AcAuSe2 (space group R-3m) by DFT-r2SCAN => density 9.02 g/cm³, cohesive energy 4.23 eV/atom
KScSe2 (space group R-3m, no. 166) by DFT-r2SCAN => density 3.85 g/cm³, energy above competing phases -131 meV/atom, cohesive energy 4.36 eV/atom
Cs2IrReO8 (space group I-42m, no. 121) by DFT-r2SCAN => density 4.85 g/cm³, energy above competing phases 70 meV/atom, cohesive energy 4.69 eV/atom
tetragonal SrMoO4 by rev-vdW-DF2 => density 4.67 g/cm³; vs measured: density = 4.662 g/cm³ (298 K)
Tl2WO4 (space group C2, no. 5) by DFT-r2SCAN => density 7.90 g/cm³, energy above competing phases -36 meV/atom, cohesive energy 5.12 eV/atom; vs measured: Tl2WO4 (hexagonal): density = 7.854 g/cm³
rutile VO2 by r²SCAN+rVV10 => density 4.75 g/cm³, cohesive energy 6.22 eV/atom, states at Fermi level 0.42 per eV per atom; vs measured: density = 4.65 g/cm³ (C4 (rutile type)); VO2 (P21/c): cohesive energy = 5.96 eV per atom (heats of formation)
NaMg2Sn2 (space group P-3m1, no. 164) by DFT-r2SCAN => density 3.78 g/cm³, cohesive energy 2.27 eV/atom, states at Fermi level 0.482 per eV per atom
Li2Sn5 (space group P4/mbm) by DFT-r2SCAN => density 6.13 g/cm³, energy above competing phases 37 meV/atom, cohesive energy 2.93 eV/atom, states at Fermi level 0.38 per eV per atom
LuAgMgCl6 (space group P312, no. 149) by r²SCAN+rVV10 => density 3.93 g/cm³, energy above competing phases 13 meV/atom, cohesive energy 3.96 eV/atom
HfMoSi (space group F-43m) by DFT-PBE => density 9.00 g/cm³, energy above competing phases 631 meV/atom, cohesive energy 5.83 eV/atom, states at Fermi level 0.87 per eV per atom
Sr3Zn3As4 (space group I-43d, no. 220) by r²SCAN+rVV10 => density 5.57 g/cm³, energy above competing phases 200 meV/atom, cohesive energy 3.10 eV/atom
Na2CuSbS4 (space group I-42m) by DFT-r2SCAN => density 3.54 g/cm³, energy above competing phases 114 meV/atom, cohesive energy 3.18 eV/atom